Simulation summary

MoCl5 adsorbed on a full inhibitor layer of octylphosphonic acid (bound by OctPO3H2 → PC8H18O3* + ½ H2; 5.9 per nm²) on Mo (110), bare (simulation cell cross-section 1.54 nm²) was studied in optB88-vdW//r²SCAN+rVV10 (remark: not checked against measurements; the adsorbed precursor is ionized, so this holds only at about one per cell), where its molecular adsorption energy (negative if bound) equals -1.25 eV.
The reaction O-H* + MoCl5 → O-MoCl4* + HCl at a full inhibitor layer of benzoic acid (bound by PhCOOH + OH* → C7H5O2* + H2O; 4.5 per nm²), less one molecule per cell, on amorphous Al2O3 with 7.2 OH/nm² (simulation cell cross-section 1.11 nm²) was studied in optB88-vdW//r²SCAN+rVV10 (remark: not checked against measurements; an unconfirmed saddle; one patch of a glass that a learned potential made; other bonds change too; the slab has a lower form), where its apparent barrier (transition state vs. separated reactants) equals -0.23 eV, its activation barrier from the adsorbed state equals 0.74 eV and its E_TS(inhibited) − E_TS(uninhibited), each at its best site equals 1.00 eV.
The reaction O-H* + ZnEt2 → O-ZnEt* + C2H6 (ZnEt2 = diethylzinc) at a full inhibitor layer of (dimethylamino)trimethylsilane (bound by SiMe3(NMe2) + H* → SiC3H9* + C2H7N; 2.5 per nm²) on amorphous HfO2 with 6.7 OH/nm² (surface cell area 1.19 nm², p = 10 Pa) was studied in transition-state theory on HSE06-D3(BJ)//r²SCAN+rVV10 (remark: not checked against measurements; one patch of a glass that a learned potential made; with estimated vibrations), where its activation energy of the reaction from the adsorbed state, from the local Arrhenius slope at 250 °C equals 0.45 eV, its log10 of the rate constant from the adsorbed state in s⁻¹ at 250 °C equals 6.7, its log10 of the back-reaction rate constant in s⁻¹ at 250 °C equals -4.6 and its log10 of the fraction of impinging molecules that react at 250 °C equals -5.0.
The reaction Mo(CO)6 → Mo(CO)5* + CO on low-cristobalite SiO2(101) carrying 4.9 surface-bound OCH3 species per nm² (simulation cell cross-section 1.63 nm²) was studied in optB88-vdW//r²SCAN+rVV10 (remark: not checked against measurements), where its reaction energy before product desorption, relative to the separated reactants equals 0.46 eV, its energy of the separated products relative to the separated reactants equals 0.58 eV and its ΔE_des (gaseous product) equals 0.13 eV.
The reaction Ta(NMe2)5 → Ta(NMe2)4* + NMe2* (Ta(NMe2)5 = pentakis(dimethylamido)tantalum) at a full inhibitor layer of butanethiol (bound by BuSH → C4H9S* + ½ H2; 6.1 per nm²), less one molecule per cell, on bare W(110) (1.48 nm² cell) was studied in rev-vdW-DF2//r²SCAN+rVV10 (remark: not checked against measurements; from a constrained structure, not a true saddle; the inhibitors move aside, over an unknown barrier; the reference layer relaxed to a lower form), where its apparent barrier (transition state vs. separated reactants) equals 7.56 eV, its activation barrier from the adsorbed state equals 8.14 eV and its E_TS(inhibited) − E_TS(uninhibited), each at its best site equals 9.60 eV.
Within transition-state theory on rev-vdW-DF2//r²SCAN+rVV10, the reaction Ru(EtCp)2 → C14H17Ru* + H* (by C-H scission; Ru(EtCp)2 = bis(ethylcyclopentadienyl)ruthenium) at a full inhibitor layer of 1-octanethiol (bound by OctSH → C8H17S* + ½ H2; 5.7 per nm²) on Ru (0001), bare (surface cell area 1.57 nm², p = 10 Pa) (remark: not checked against measurements; from a constrained structure, not a true saddle; the final products' energy is unknown; the inhibitors move aside, over an unknown barrier; with estimated vibrations) is found to have a log10 of the site-normalized net reaction rate in s⁻¹ at 150 °C, with competing channels neglected of -100.3, a log10 of the site-normalized net reaction rate in s⁻¹ at 250 °C, with competing channels neglected of -81.4 and a log10 of the site-normalized net reaction rate in s⁻¹ at 350 °C, with competing channels neglected of -68.6.
Within r²SCAN+rVV10, the reaction RuO4 → RuO3* + O* at a full inhibitor layer of 2,2,6,6-tetramethyl-3,5-heptanedione (enol) (bound by Hthd → C11H19O2* + ½ H2; 1.7 per nm²), less one molecule per cell, on clean TiN(100) surface (simulation cell cross-section 1.78 nm²) (remark: not checked against measurements; from a constrained structure, not a true saddle; its electronic state is in doubt; other bonds change too) is found to have an apparent barrier (transition state vs. separated reactants) of -7.54 eV and an E_TS(inhibited) − E_TS(uninhibited), each at its best site of -0.55 eV.
Within transition-state theory on optB88-vdW//r²SCAN+rVV10, the reaction Ru(EtCp)2 → C14H17Ru* + H* (by C-H scission; Ru(EtCp)2 = bis(ethylcyclopentadienyl)ruthenium) at a full inhibitor layer of (dimethylamino)trimethylsilane (bound by SiMe3(NMe2) → SiC5H14N* + ½ H2; 1.9 per nm²) on Cu (110), bare (surface cell area 1.08 nm², p = 10 Pa) (remark: not checked against measurements; with estimated vibrations) is found to have an activation energy of the reaction from the adsorbed state, from the local Arrhenius slope at 250 °C of 1.92 eV, a log10 of the rate constant from the adsorbed state in s⁻¹ at 250 °C of -4.9, a log10 of the back-reaction rate constant in s⁻¹ at 250 °C of 4.8 and a log10 of the fraction of impinging molecules that react at 250 °C of -14.6.
Within r²SCAN+rVV10, bis(ethylcyclopentadienyl)ruthenium adsorbed on a full inhibitor layer of 3-hexyne (bound by hexyne + H* → C6H11*; 2.7 per nm²) on amorphous MoO3 with 4.1 OH per nm² (a model of molybdenum's native oxide) (1.46 nm² cell) (remark: one patch of a glass that a learned potential made) is found to have a minimum Ru(molecule)–H(inhibitor) distance of 3.08 Å, an elevation of the precursor's Ru above the highest non-hydrogen atom of the undisturbed layer of 0.7 Å and a Q_Bader(adsorbate) of 0.02 e.
The reaction C4H10O3P* + H2O → BuPO3H2 + OH* at a full inhibitor layer of butylphosphonic acid (bound by BuPO3H2 → PC4H10O3* + ½ H2; 5.2 per nm²) on bare cubic-phase TaN(100) with a distortion (simulation cell cross-section 1.54 nm²) was studied in r²SCAN+rVV10 (remark: this method missed its lab check on layers' densities and losses; other bonds change too; the ideal slab's distortion is peculiar to this cell; the reference surface relaxed to a lower form), where its reaction energy before product desorption, relative to the separated reactants equals -0.06 eV.
Within HSE06-D3(BJ)//r²SCAN+rVV10, the reaction [C6H6N]* + MoO2Cl2 → Cl* + [C6H6N]MoO2Cl at a full inhibitor layer of aniline (bound by aniline + OH* → C6H6N* + H2O; 3.6 per nm²), less one molecule per cell, on native oxide of Co metal (wurtzite CoO(0001) model, 5.7 bridging OH groups per nm²) (simulation cell cross-section 1.40 nm²) (remark: not checked against measurements) is found to have a reaction energy before product desorption, relative to the separated reactants of -1.91 eV.
Within optB88-vdW//r²SCAN+rVV10, MoO2Cl2 adsorbed on a full inhibitor layer of 3-hexyne (bound by hexyne + H* → C6H11*; 2.7 per nm²), less one molecule per cell, on a-WO3 with 4.1 OH/nm² (W native oxide model) (simulation cell cross-section 1.46 nm²) (remark: not checked against measurements; one patch of a glass that a learned potential made) is found to have a molecular adsorption energy (negative if bound) of -0.72 eV.
Within transition-state theory on HSE06-D3(BJ)//r²SCAN+rVV10, HfCl4 adsorbed on a full inhibitor layer of pinacolborane (bound by HBpin + H* → BC6H12O2* + H2; 1.7 per nm²), less one molecule per cell, on amorphous Si3N4 surface with 4.3 NH2 nm⁻² and 4.3 NH nm⁻² (simulation cell cross-section 1.16 nm²) (remark: not checked against measurements; one patch of a glass that a learned potential made; the slab has a lower form; with estimated vibrations) is found to have an activation energy of non-dissociative desorption at 250 °C (Arrhenius) of 2.32 eV, a log10(k_des/s⁻¹) for molecular desorption at 150 °C of -8.4, a log10(k_des/s⁻¹) for molecular desorption at 250 °C of -3.2 and a log10(k_des/s⁻¹) for molecular desorption at 350 °C of 0.4.
The reaction MoOF3* + H2 → MoHOF2* + HF on disordered RuO2 layer on Ru(0001), with 3.8 OH per nm² (a model of ruthenium's native oxide), carrying the product of O-H* + MoOF4 → O-MoOF3* + HF (simulation cell cross-section 1.57 nm²) was studied in optB88-vdW//r²SCAN+rVV10 (remark: not checked against measurements; its electronic state is in doubt; one patch of a glass that a learned potential made), where its activation barrier from the adsorbed state equals 1.60 eV, its apparent barrier (transition state vs. separated reactants) equals 1.48 eV, its reaction energy before product desorption, relative to the separated reactants equals 0.93 eV, its energy of the separated products relative to the separated reactants equals 1.20 eV and its ΔE_des (gaseous product) equals 0.27 eV.
Bis(ethylbenzene)molybdenum adsorbed on pristine C54-TiSi2(001) (simulation cell cross-section 1.57 nm²) was studied in r²SCAN+rVV10 (remark: not checked against measurements; a structure isn't fully relaxed; the adsorbed molecule has a nearly broken bond; the slab has a lower form), where its molecular adsorption energy (negative if bound) equals -2.78 eV.
Within r²SCAN+rVV10, the reaction HfCl4 → HfCl3* + Cl* at a full inhibitor layer of (dimethylamino)trimethylsilane (bound by SiMe3(NMe2) → SiC5H14N* + ½ H2; 2.0 per nm²), less one molecule per cell, on bare tetragonal W2N(001), of the β-Mo2N type (1.46 nm² cell) (remark: its electronic state is in doubt; the slab has a lower form) is found to have a Bader atomic charge of the Hf atom taking part in the reaction, at the transition state of 1.88 e and a Bader atomic charge of the Cl atom taking part in the reaction, at the transition state of -0.67 e.